Calculated properties

PBEsol run on beta-germanium nitride (P6₃/m), C atom occupying a N lattice site (site 2 of 2), 1 of 16 replaced finished: net μ_spin per cell = 1 Bohr magnetons, largest local spin magnetic moment μ_spin = 0.422 Bohr magnetons
r2SCAN+rVV10 run on TaVO₅ (Pnma), W atom occupying a vanadium lattice site, 1 of 4 replaced finished: net μ_spin per cell = 0.901 Bohr magnetons, largest local spin magnetic moment μ_spin = 0.341 Bohr magnetons
PBEsol run on ordered Hf₀.₅Zr₀.₅O₂ (P4̄m2), neutral vacancy on the Hf sublattice, supercell of 24 atoms finished: net μ_spin per cell = 4 Bohr magnetons, largest local spin magnetic moment μ_spin = 0.554 Bohr magnetons
r2SCAN run on InLiO (P4/mmm), Co atom occupying a Li lattice site, Co doping level: 25% finished: net μ_spin per cell = 1.219 Bohr magnetons, largest local spin magnetic moment μ_spin = 1.269 Bohr magnetons
r2SCAN+rVV10 run on LiBO2 (P21/c), neutral Li vacancy, 32-atom cell finished: net μ_spin per cell = 1 Bohr magnetons, largest local spin magnetic moment μ_spin = 0.309 Bohr magnetons
PBEsol run on magnesium chloride (MgCl₂) (P4₂/mnm), Te atom occupying a Cl lattice site, doped at 1 in 16, biaxially strained by -1% in the (001) plane finished: net μ_spin per cell = 1 Bohr magnetons, largest local spin magnetic moment μ_spin = 0.371 Bohr magnetons
PBE run on BiSbSeTe2, Zn substituting for Bi in a sheet, 1 in 4 (remark: doubtful: the moment doesn't fit the electron count, so bands are partly filled on this k-mesh) finished: net μ_spin per cell = 0.777 Bohr magnetons, largest local spin magnetic moment μ_spin = 0.068 Bohr magnetons
PBEsol run on SiCO₄ (P2₁), B atom occupying a C lattice site, 1 of 4 replaced finished: net μ_spin per cell = 1 Bohr magnetons, largest local spin magnetic moment μ_spin = 0.209 Bohr magnetons
WC run on ordered Mg₀.₅Cd₀.₂₅Zn₀.₂₅S (R3m), P atom occupying a S lattice site (next to 1 Mg and 3 Zn), 1 of 16 replaced (remark: doubtful) finished: net μ_spin per cell = 1 Bohr magnetons, largest local spin magnetic moment μ_spin = 0.565 Bohr magnetons
LDA run on ordered Ge₀.₄Si₀.₆C (R3m), neutral vacancy on the Si sublattice (site 1 of 3), supercell of 40 atoms (remark: doubtful) finished: net μ_spin per cell = 0.251 Bohr magnetons, largest local spin magnetic moment μ_spin = 0.055 Bohr magnetons
PW91 run on AlGaO₃ (P1̄), Pb atom occupying an Al lattice site, 1 of 6 replaced (remark: doubtful) finished: net μ_spin per cell = 0.958 Bohr magnetons
PBEsol run on ZrTi3O8 (P2), N substituting for O (site 3 of 4), 1 in 16 finished: net μ_spin per cell = 1 Bohr magnetons, largest local spin magnetic moment μ_spin = 0.540 Bohr magnetons
PBE run on CaFCl (P4/nmm), O atom occupying a F lattice site, 25% O doping, +0.75% biaxial strain in the (001) plane finished: net μ_spin per cell = 1 Bohr magnetons, largest local spin magnetic moment μ_spin = 0.478 Bohr magnetons
PBE run on Zr₂TiGeO₈ (Pmmm), F atom occupying an O lattice site (next to 2 Ge and 1 Zr), 1 of 24 replaced (remark: doubtful) finished: net μ_spin per cell = 0.132 Bohr magnetons, largest local spin magnetic moment μ_spin = 0.042 Bohr magnetons
PBEsol run on Pb2SO5 (C2/m), In substituting for Pb (5-fold site), 25% In finished: net μ_spin per cell = 1 Bohr magnetons, largest local spin magnetic moment μ_spin = 0.423 Bohr magnetons
r2SCAN run on delafossite CuInO2 (R-3m), neutral In vacancy, 28-atom cell finished: net μ_spin per cell = 2.999 Bohr magnetons, largest local spin magnetic moment μ_spin = 0.326 Bohr magnetons